First-principles data

formula  symmetry  case  theory  remark  result
AlAs  F-43m  recoiling Al atom, bonded to 4 As, 144-atom cell at 0 K, kicked about 3° off [110], 38° from pointing at a bonded neighbour, on a line that passes 0.2 Å from the Al atom 4.0 Å ahead, one trajectory after a recoil of 11.9 eV  RPBE on r²SCAN geometries  not checked against measurements  energy stored in the relaxed damage 4.70 eV
Si3N4/Si(111)  -  N atom (bonded to 1 H at 1.01 Å and 2 Si at 1.68 to 1.72 Å; 3.2 Å from the defect's centre; 5.0 Å into the amorphous Si3N4 from the other interface) at an N vacancy (charge +1; 4.2 Å into the amorphous Si3N4 from the interface) in a stack  HSE06 ΔSCF  atoms' shifts narrowly missed their lab check; one small model of the interface; atoms move off their sites  core-level N 1s binding-energy shift (relative to the same atom without the defect) -1.57 eV
amorphous SiO_x (x = 1.75) in a supercell of composition Si40O70  -  reaction Si-Si + HBr → Si-Br + H-Si of one molecule with one Si-Si bond, at one 2.37 Å bond picked for a low transition state, with the attacked Si bonded to 3 O and 1 Si, and the leaving Si to 3 O and 1 Si at angles of 107°, 110° and 112° to the bond, with the molecule beside it, before it reacts  r²SCAN+rVV10  the glass is a bond-switching model  Bader charge of the attacked Si 2.46 e; Bader charge of the leaving Si 2.44 e; Bader charge of the molecule's Br -0.23 e; Bader charge of the transferred H 0.24 e
VSi2  P6222, #180  unsupported (0001) film with a thickness of 2.32 nm, made, 11 atomic layers thick, [11-20] transport direction, T = 300 K  r²SCAN  not checked against measurements; magnetic here, unlike the bulk, perhaps spuriously  ballistic conductance per width 7.48 G₀/nm; ballistic conductance per cross-sectional area 0.250 ×10¹⁵ S/m²; ratio to the bulk's ballistic conductance per area 0.612; ratio to the bulk's conductivity (at the same constant relaxation time) 0.671; share of the ballistic conductance in the majority spin channel 45 %
wurtzite AlN  -  hafnium incorporated on the aluminum sublattice complexed with hafnium incorporated on the aluminum sublattice (Hf_Al–Hf_Al), charge 0, spin 1, about Cs symmetry, nucleus: Al with 4 N at 1.88 to 1.89 Å, 3.27 Å from the atom with the most spin, mean of 2 alike  PBEsol on HSE06 geometries  the ground state is unsure; the isotropic part lacks core polarization  isotropic ²⁷Al hyperfine coupling a 11.2 MHz; axial ²⁷Al hyperfine coupling b (A∥ = a + 2b) 0.73 MHz
gaseous SiMe(vinyl)  -  name: methyl(vinyl)silicon  binary-encounter-Bethe (BEB) theory on G0W0 levels//ωB97X-D3(BJ)  this method missed its lab check  peak total electron-impact ionization cross section 12.5 Å²
a-GaZnO (Ga:Zn = 2:1)  -  O atom (of a hydroxyl; neighbours Ga at 1.86 Å (which has 4 O), Ga at 2.00 Å (5 O); H at 0.979 Å; 0.98 Å from the defect) at interstitial H (charge -1; as a hydroxyl; nearest metals Ga at 2.4 Å, Ga at 2.6 Å, Ga at 2.9 Å, Zn at 3.0 Å and Ga at 3.1 Å)  HSE06 ΔSCF on r²SCAN geometries  a learned potential made the glass; metals trap two of the electrons; without the cell's charged background, about 0.2 eV higher per unit of positive charge  core-level O 1s binding-energy shift (relative to its element's mean in the defect-free film) 1.64 eV
α-Al2O3  R-3c, #167  calcium incorporated on the aluminum sublattice complexed with calcium incorporated on the aluminum sublattice (Ca_Al–Ca_Al), charge -1, spin 1/2, about C1 symmetry, nucleus: O with 3 Al at 1.85 to 1.96 Å and 1 Ca at 2.40 Å, 2.2 Å from the atom with the most spin  HSE  -  principal ¹⁷O hyperfine value (smallest in size) 9.48 MHz; principal ¹⁷O hyperfine value (middle in size) 9.94 MHz; principal ¹⁷O hyperfine value (largest in size) -201 MHz; core-polarization part of the isotropic ¹⁷O hyperfine coupling 58.9 MHz
the reaction CH3CH(CH3)OH* → CH3CH(CH3)O* + H* on Mo(110) precovered with 2.7 CH2CHCH2 per nm²  -  1.12 nm² cell  harmonic transition-state theory on r²SCAN+rVV10//rev-vdW-DF2  the same calculation in rev-vdW-DF2 missed its lab check on clean surfaces' barriers; the barrier may be too high, as the path starts above the reactants' lowest state; any barrier to entering the layer is left out; may be too fast, as any rise to the separated fragments isn't counted  log10 of the reaction probability per collision from the gas (300 °C, if the layer doesn't block it) -0.5
a regular O atom near the interface of Si4O5N2 on Si(001)  -  0.6 Å into the Si from interface 2, total charge +1, reaction: H in a bond of the channel → H on the interface's O  r²SCAN + harmonic transition-state theory  one path at one site in one model; an end point may not be fully relaxed; the reactants have a lower arrangement; only H's modes are counted; no tunnelling; not checked against measurements  kinetic isotope effect on the forward rate, hydrogen over deuterium (at 125 °C) 2.4; kinetic isotope effect on the forward rate, hydrogen over deuterium (at 400 °C) 1.8
a single Fe adatom on Si(100)-(2×1), with one H on each dimer atom  -  including any reaction with the surface  HSE06+D3(BJ)//r²SCAN+rVV10  the same calculation in r2SCAN+rVV10 missed its lab check; an atom lies within the surface; it reacts with the surface, and a lower structure may well be missing  binding energy against the free atom (positive if bound) 2.12 eV
Ti3SiC2  P63/mmc, #194  niobium incorporated on the silicon sublattice (Nb_Si)  PBEsol on r²SCAN geometries  not checked against measurements  solution energy (against bulk Nb and bulk Si) 1.85 eV
a-InZnO (In:Zn = 2:1)  -  O atom (of a hydroxyl; neighbours In at 2.19 Å (which has 6 O), In at 2.23 Å (5 O), In at 2.23 Å (5 O); H at 0.986 Å; 0.99 Å from the defect) at interstitial H (charge +1; as a hydroxyl; nearest metals Zn at 2.3 Å, In at 2.6 Å, In at 2.7 Å, In at 2.7 Å and In at 2.8 Å)  LAK ΔSCF on r²SCAN geometries  a learned potential made the glass; the structure isn't a minimum in HSE06; without the cell's charged background, about 0.2 eV higher per unit of positive charge  core-level O 1s binding-energy shift (relative to its element's mean in the defect-free film) 1.56 eV
O vacancy with added N near the amorphous Al2O3/amorphous InGa3Zn2O8 interface  -  depth in a-Al2O3 = 5.2 Å, relative to interface 1  HSE  one site in one model; this method missed its lab check  isotropic N-14 hyperfine coupling of the atom with the most spin (charge state +4) 26.4 MHz
amorphous In-Ga-Zn oxide (In:Ga:Zn = 1:4:1)  -  O atom (bonded to 1 In and 2 Ga; 3.37 Å from the defect) at interstitial H (charge -1; as a hydroxyl; nearest metals Zn at 2.4 Å, Ga at 2.5 Å, Zn at 2.6 Å, Ga at 2.6 Å and In at 3.1 Å)  r²SCAN  not checked against measurements; a learned potential made the glass; metals trap two of the electrons, and in HSE06 such forms are almost never as stable as charge +1; includes a lasting rearrangement of the glass; without the cell's charged background, about 0.2 eV higher per unit of positive charge; with the core hole its sign may differ  initial-state O 1s binding-energy shift (relative to its element's mean in the defect-free film) -0.28 eV; initial-state O 1s binding-energy shift (relative to the same atom without the defect) 0.07 eV
amorphous indium gallium zinc oxide with an atomic ratio of In:Ga:Zn = 2:1:2  -  O atom (bonded to 2 In, 1 Ga and 1 Zn; 3.55 Å from the defect) at interstitial H (charge -1; as a hydroxyl; nearest metals Ga at 2.3 Å, Ga at 2.5 Å, Ga at 2.6 Å, Zn at 2.6 Å and In at 2.6 Å)  r²SCAN  not checked against measurements; a learned potential made the glass; metals trap two of the electrons, and in HSE06 such forms are almost never as stable as charge +1; includes a lasting rearrangement of the glass; without the cell's charged background, about 0.2 eV higher per unit of positive charge; with the core hole its sign may differ  initial-state O 1s binding-energy shift (relative to its element's mean in the defect-free film) -0.47 eV; initial-state O 1s binding-energy shift (relative to the same atom without the defect) -0.04 eV
α-cristobalite SiO2(101) terminated by 4.9 non-geminal single silanol groups per nm²  -  reaction O-Cu(hfac)* + N2H4 → O-Cu(NHNH2)* + Hhfac (co-reactant's ligand exchange; following O-H* + Cu(hfac)2 → O-Cu(hfac)* + Hhfac; the grafted Cu is bonded to one O of the surface), lateral cell area of 1.63 nm²  transition-state theory on rev-vdW-DF2//r²SCAN+rVV10  r2SCAN+rVV10 missed its lab check on barriers; the products lie above the transition state  log10 of the rate of crossing the barrier in s⁻¹ (from the gas at 1 Torr, per free site, 300 °C) 3.3; log10 of the rate of crossing the barrier in s⁻¹ (from the gas at 1 Torr, per free site, 400 °C) 3.1; log10 of the rate constant of crossing the barrier in s⁻¹ (from the adsorbed state, 100 °C) -1.4; log10 of the rate constant of crossing the barrier in s⁻¹ (from the adsorbed state, 200 °C) 1.7; log10 of the rate constant of crossing the barrier in s⁻¹ (from the adsorbed state, 300 °C) 3.8; log10 of the rate constant of crossing the barrier in s⁻¹ (from the adsorbed state, 400 °C) 5.2
ferroelectric Pca2_1 Hf0.5Zr0.5O2(001) film sandwiched between V(111) electrodes under short-circuit conditions  -  8 cation layers thick, ordered alloy, bcc V strained to match the film, abrupt interfaces, single domain, polarization referenced to cubic fluorite  r²SCAN+rVV10  the same calculation in HSE06 missed its lab check; an electrode reconstructed  electron barrier (interface that the polarization points away from) 1.05 eV; electron barrier (interface that the polarization points toward) 1.26 eV; hole barrier (interface that the polarization points away from) 3.55 eV; hole barrier (interface that the polarization points toward) 3.34 eV
HfO2 (polar orthorhombic, No. 29) doped with Sc and V on 9.38% and 9.38% of the cation sites respectively  -  zero stress, single Hf26Sc3V3O64 SQS, single domain, axis 1 ∥ long axis, axis 3 ∥ P (fluorite reference)  r²SCAN  not checked against measurements; uncertain, as one strain is very soft; functionals disagree widely  piezoelectric constant d33 -1.2 pm/V
silicon-rich amorphous SiN:H containing 13 at.% hydrogen (modeled as Si52N56H16)  -  one N2 molecule, most stable location in one simulation box, center-to-nearest-atom distance in undisturbed glass: 2.54 Å, shortest contact: N···H 2.44 Å  r²SCAN on r²SCAN+rVV10 geometries  not checked against measurements; the glass is a bond-switching model; for the intact gas, which may also react with the glass  solution energy (from the free gas, negative if bound) 0.09 eV
Al7BN8  Cm, #8  barium incorporated on the boron sublattice (Ba_B), ordered compound, μ_i set to the pure elements  r²SCAN with HSE06 band edges  not converged with the cell's size; not checked against measurements  formation energy with Fermi level in mid gap 1.95 eV; most stable charge with Fermi level in mid gap -1 e
amorphous indium gallium zinc oxide with an atomic ratio of In:Ga:Zn = 2:3:1  -  Zn atom (with a share of the trapped electrons; neighbours O at 1.92, 1.93 and 1.98 Å; nearest metal Ga at 2.32 Å; 4.32 Å from the defect) at interstitial H (charge -1; as a hydroxyl; nearest metals In at 2.6 Å, Ga at 2.8 Å, In at 2.9 Å, Ga at 3.0 Å and In at 3.1 Å)  LAK ΔSCF on r²SCAN geometries  not checked against measurements; a learned potential made the glass; metals trap two of the electrons, and in HSE06 such forms are almost never as stable as charge +1; includes a lasting rearrangement of the glass; without the cell's charged background, about 0.2 eV higher per unit of positive charge  core-level Zn 2p binding-energy shift (relative to its element's mean in the defect-free film) -0.75 eV
HfZrO4  Pc  C on O's site next to La on Hf's site, an ordered alloy, in its lowest form at each charge  r²SCAN  the pair may not be bound; not checked against measurements  relaxation volume (charge -3, Fermi level at the valence band top) 25.2 Å³; relaxation volume (charge -3, Fermi level at the conduction band bottom) 18.9 Å³; slope of the formation energy with tensile biaxial strain in the (001) plane (charge -3, Fermi level at the valence band top) -412 meV/%; slope of the formation energy with tensile strain under uniaxial stress along [100] (charge -3, Fermi level at the valence band top) -49 meV/%
cleavage of the Si–O bond by aqueous OH⁻ in the Si(OSiH3)(OH)2-OSiH3 cluster model of SiO2  -  +1 explicit H2O, [etchant] = 1 M, associative route  LC-ωPBE-D3(BJ)/SMD//B3LYP-D4  this method missed its lab check; with so few waters the separated reactants lie too high, so the etchant seems too reactive  Gibbs energy of the reactant complex relative to the separated reactants (25 °C) -26.7 kJ/mol; Gibbs energy of the first transition state relative to the separated reactants (Si-O forms and H transfer, 25 °C) 27.3 kJ/mol; Gibbs energy of the intermediate relative to the separated reactants (adduct, 25 °C) -23.1 kJ/mol; Gibbs energy of the second transition state relative to the separated reactants (Si-O breaks, 25 °C) 6.7 kJ/mol; Gibbs energy of the product complex relative to the separated reactants (25 °C) -28.4 kJ/mol